compound & case & method & remark & result \\
\hline
the reaction Al(CH3)Cl2* → Al(CH3)Cl* + Cl* on Ru(0001) & - & RPBE//rev-vdW-DF2 & this method puts whole depositions too far uphill; a bond is so stretched that an adsorbate may be little more than its pieces & reaction energy (each species adsorbed separately) -0.28 eV \\
a-SiO2 (4.1 OH/nm²) & reaction O-H* + Hf(NMe2)4 → O-Hf(NMe2)3* + HNMe2 (Hf(NMe2)4 = tetrakis(dimethylamido)hafnium) at a full inhibitor layer of butyltrihydroxysilane (bound by Si(nBu)(OH)3 + H* → SiC4H11O2* + H2O; 2.8 per nm²), surface cell area 1.45 nm² & r2SCAN+rVV10 & not checked against measurements; one patch of a glass that a learned potential made; the slab has a lower form & reaction energy (from the separated reactants to the adsorbed products) -1.22 eV \\
CH2NH2(a) → CH2NH(a) + H(a) on the Mo(111) facet & - & r2SCAN+rVV10//rev-vdW-DF2 & not checked against measurements & reaction energy (each species adsorbed separately) -0.63 eV \\
bare a-InGaZnO4 slab & etch step *In + *OH + HCl(g) → *In-Cl + H2O(g) (HCl turning OH into H2O, with its Cl going to In; once the site has reacted with 1 HCl), 1.16 nm² supercell & r2SCAN+rVV10 & not checked against measurements; one patch of a glass that a learned potential made; other bonds change too; the reference surface relaxed to a lower form & reaction energy (from the separated reactants to the separated products) -0.18 eV; reaction energy (from the separated reactants to the adsorbed products, before desorption) -1.44 eV; desorption energy of the gaseous product 1.26 eV \\
(111) surface of silicon with one H atop every top-layer Si atom & etch step (*Si)SiCl3 → *SiCl + SiCl2(g) (SiCl2 leaving), 1.15 nm² supercell & RPBE//r2SCAN+rVV10 & r2SCAN+rVV10 missed its lab check on desorption & reaction energy (to the separated products) 1.05 eV; desorption energy of the gaseous product -0.14 eV \\